DFT results

crystal	symmetry	system	method	remark	result
GaN (gallium(III) nitride)	-	complex of boron replacing gallium and lithium replacing gallium, charge -2, C1 symmetry, local vibrational mode: the 7th highest of 8 found about its light atoms, in a phonon gap	DFT-r2SCAN	further local modes may be missing	mode kinetic energy fraction on N at 1.72 Å from the defect's B 0.21; fractional contribution of the defect's boron atom to the kinetic energy of the mode 0.21; mode kinetic energy fraction on N at 1.70 Å from the defect's B 0.18; mode kinetic energy fraction on N at 1.69 Å from the defect's B 0.13; mode kinetic energy fraction on N at 1.55 Å from the defect's B 0.06; angle of the mode eigenvector to the crystallographic c axis at the defect's boron atom 35 °
bixbyite indium(III) oxide	Ia-3, no. 206	complex of titanium replacing indium and an oxygen interstitial, charge -1, C1 symmetry, local vibrational mode: the 4th highest of 4, mostly of atoms other than the defect's O	DFT-r2SCAN	may lie within the host's longitudinal optical band	modal KE fraction (O neighbor, 2.48 Å from defect O) 0.26; fractional contribution of a nearby oxygen atom to the kinetic energy of the mode (greater of 2 such contributions) 0.12; modal KE fraction (O neighbor, 2.44 Å from defect O) 0.10; fractional contribution of the defect's oxygen atom to the kinetic energy of the mode 0.10; fraction of the mode's kinetic energy on a nearby O atom (smaller contribution of 2 such atoms) 0.08; fractional contribution to the mode kinetic energy from a Ti neighbour 1.79 Å away from the O of the defect 0.04
hexagonal lanthana	P-3m1, no. 164	complex of aluminum replacing lanthanum and hafnium replacing lanthanum, charge +1, C1 but nearly Cs symmetry, local vibrational mode: the 3rd highest of 5	DFT-r2SCAN	-	fractional contribution of the defect's aluminum atom to the kinetic energy of the mode 0.42; KE(O)/KE(mode) for O at 1.81 Å from defect Al (higher ratio of 2 such atoms) 0.27; proportion of the vibrational mode's kinetic energy carried by an O neighbour 1.81 Å away from the Al of the defect (lesser share of 2 such neighbours) 0.22; angle of the mode eigenvector to the crystallographic c axis at the defect's aluminum atom 89 °
AlN (aluminum nitride)	-	complex of gallium replacing aluminum and a hydrogen interstitial, charge -1, Cs symmetry, local vibrational mode: the 2nd highest of 3	DFT-r2SCAN	-	fractional contribution of the defect's hydrogen atom to the kinetic energy of the mode 0.97; angle of the mode eigenvector to the crystallographic c axis at the defect's hydrogen atom 90 °
zinc-blende SiGe	-	complex of boron replacing germanium and antimony replacing silicon, an ordered alloy, charge 0, C3v symmetry, local vibrational mode: the 3rd highest of 3, 2-fold degenerate, in a phonon gap	DFT-r2SCAN	-	squared amplitude of the normalized mass-weighted eigenvector on a nearby Ge atom (3rd largest value among 3 such atoms) 0.04
CuAu-I ordered InGaAs2	P-4m2	interstitial H next to interstitial H, In and Ga in alternate (001) planes (the real alloy is mostly random), charge 0, Cs symmetry, local vibrational mode: the 2nd highest of 4, mainly a rattling of the whole H2 molecule	DFT-r2SCAN	less sure, as it changed much with one k-point	mode kinetic energy fraction on one of the two defect H atoms 0.50; fraction of the mode's kinetic energy on the other of the two defect H atoms 0.49; polar angle θ of the displacement relative to c (one H of the two in the defect) 72 °
zircon-type hafnium orthosilicate	-	complex of phosphorus replacing silicon and a silicon antisite on the hafnium site, charge +1, Cs symmetry, local vibrational mode: the highest of 2	DFT-r2SCAN	the structure may be metastable in r2SCAN; may lie within the host's longitudinal optical band	fractional contribution of the defect's phosphorus atom to the kinetic energy of the mode 0.35; KE(O)/KE(mode) for O at 1.51 Å from defect P (higher ratio of 2 such atoms) 0.27; proportion of the vibrational mode's kinetic energy carried by an O neighbour 1.51 Å away from the P of the defect (lesser share of 2 such neighbours) 0.26; angle of the mode eigenvector to the crystallographic c axis at the defect's phosphorus atom 90 °
MgO	Fm-3m	B on Mg's site next to Ga on Mg's site, charge +2, Cs symmetry, local vibrational mode: the 3rd highest of 4, mostly of atoms other than the defect's B	DFT-r2SCAN	-	fractional contribution to the mode's kinetic energy from the largest contributor of 3 oxygen atoms 1.41 Å from the defect's boron 0.32; kinetic energy distribution (KED) fraction for the 2nd most contributing of 3 O atoms located 1.41 Å from the defect B 0.31; fraction of the mode's kinetic energy on an O atom 1.41 Å from the defect's B (3rd largest fraction among 3 such atoms) 0.31; fractional contribution of the defect's boron atom to the kinetic energy of the mode 0.04
zinc-blende InP	F-43m	Be on In's site next to P on In's site, charge -1, Cs symmetry, local vibrational mode: the 8th highest of 13 found about its light atoms, mostly of atoms other than the defect's Be and P, in a phonon gap	DFT-r2SCAN	further local modes may be missing; the cell may be too small	fractional contribution of the defect's beryllium atom to the kinetic energy of the mode 0.04; squared amplitude of the normalised mass-weighted eigenvector on a P atom 2.24 Å from the defect Be, smaller of 2 such values 0.03; fractional contribution of the defect's phosphorus atom to the kinetic energy of the mode 0.02
4H-SiC	P63mc	Ti on Si's site next to interstitial O, 4H polytype, charge +1, Cs symmetry, local vibrational mode: the 2nd highest of 2, mostly of atoms other than the defect's O	DFT-r2SCAN	may lie within the host's longitudinal optical band	fractional contribution to the mode kinetic energy from a C neighbour 1.37 Å away from the O of the defect 0.68; fractional contribution of a nearby silicon atom to the kinetic energy of the mode (greater of 2 such contributions) 0.10; fraction of the mode's kinetic energy on a nearby Si atom (smaller contribution of 2 such atoms) 0.10
cubic Y2O3	Ia-3	N on O's site next to N on O's site, charge +2, C2 symmetry, local vibrational mode: the only one, mainly a stretch of N-N	DFT-r2SCAN	-	mode kinetic energy fraction on one of the two defect N atoms 0.50; fraction of the mode's kinetic energy on the other of the two defect N atoms 0.50; displacement angle θ relative to ⟨110⟩ (other N of the two in the defect) 4 °
2H-MoS2	P63/mmc	vacancy of Mo next to interstitial H, 2H polytype, at the measured lattice, charge -3, Cs symmetry, local vibrational mode: the 3rd highest of 3, a bend or wag of H across its bond to S	DFT-r2SCAN	the structure may be metastable in r2SCAN	fractional contribution of the defect's hydrogen atom to the kinetic energy of the mode 0.95; mode kinetic energy fraction on S at 1.35 Å from the defect's H 0.04; angle of the mode eigenvector to the crystallographic c axis at the defect's hydrogen atom 89 °
2H-tungsten diselenide	-	complex of niobium replacing tungsten and oxygen replacing selenium, 2H polytype, at the measured lattice, charge -1, Cs symmetry, local vibrational mode: the highest of 5	DFT-r2SCAN	-	fractional contribution of the defect's oxygen atom to the kinetic energy of the mode 0.93; fractional contribution to the mode kinetic energy from a Nb neighbour 2.11 Å away from the O of the defect 0.02; squared amplitude of the normalised mass-weighted eigenvector on a W atom 2.06 Å from the defect O, larger of 2 such values 0.02; squared amplitude of the normalised mass-weighted eigenvector on a W atom 2.06 Å from the defect O, smaller of 2 such values 0.02; angle of the mode eigenvector to the crystallographic c axis at the defect's oxygen atom 12 °
GaAs (gallium(III) arsenide)	-	complex of oxygen replacing arsenic and silicon replacing gallium, charge 0, Cs symmetry, local vibrational mode: the 4th highest of 4	DFT-r2SCAN	-	fractional contribution of the defect's silicon atom to the kinetic energy of the mode 0.62; fractional contribution of the defect's oxygen atom to the kinetic energy of the mode 0.13; fractional contribution to the mode kinetic energy from a Ga neighbour 1.97 Å away from the O of the defect 0.10; mode kinetic energy fraction on As at 2.52 Å from the defect's Si 0.04; KE(As)/KE(mode) for As at 2.38 Å from defect Si (higher ratio of 2 such atoms) 0.02; proportion of the vibrational mode's kinetic energy carried by an As neighbour 2.38 Å away from the Si of the defect (lesser share of 2 such neighbours) 0.02
diamond-cubic Ge	Fd-3m	Bi on Ge's site next to C on Ge's site, at the measured lattice, charge 0, C3v symmetry, local vibrational mode: the 2nd highest of 2	DFT-r2SCAN	the cell may be too small; less sure, as it changed much with one k-point	fractional contribution of the defect's carbon atom to the kinetic energy of the mode 0.65; fraction of the mode's kinetic energy on a Ge atom 2.05 Å from the defect's C atom (largest fraction among 3 such atoms) 0.05; mode KE fraction on one Ge at 2.05 Å from defect C (2nd highest of 3 values) 0.05; fraction of the mode's kinetic energy on a Ge atom 2.05 Å from the defect's C atom (3rd largest fraction among 3 such atoms) 0.05; vibration angle of the defect's C atom from a ⟨111⟩ direction 0 °
β-Ga2O3	C2/m	Li on Ga's site next to Si on Ga's site, charge -1, at a 4-fold site of Ga and a 6-fold site of Ga, C1 symmetry, local vibrational mode: the 4th highest of 4, mostly of atoms other than the defect's Si	DFT-r2SCAN	may lie within the host's longitudinal optical band	mode kinetic energy fraction on O at 1.67 Å from the defect's Si 0.40; mode kinetic energy fraction on O at 1.66 Å from the defect's Si 0.19; fractional contribution of the defect's silicon atom to the kinetic energy of the mode 0.09; mode kinetic energy fraction on O at 1.65 Å from the defect's Si 0.07; mode kinetic energy fraction on O at 1.61 Å from the defect's Si 0.06
zinc-blende AlAs	F-43m	O on As's site next to O on As's site, charge +2, C2v symmetry, local vibrational mode: the 5th highest of 10 found about its light atoms	DFT-r2SCAN	further local modes may be missing; may lie within the host's longitudinal optical band	E_kin(atom)/E_kin(mode) for Al at 1.94 Å from the defect O (rank 4 of 4 such atoms, largest share first) 0.06; mode kinetic energy fraction on Al at 1.90 Å from the defect's O 0.05; squared amplitude of the normalised mass-weighted eigenvector on a nearby Al atom (2nd largest value among 3 such atoms) 0.03; squared amplitude of the normalized mass-weighted eigenvector on a nearby Al atom (3rd largest value among 3 such atoms) 0.03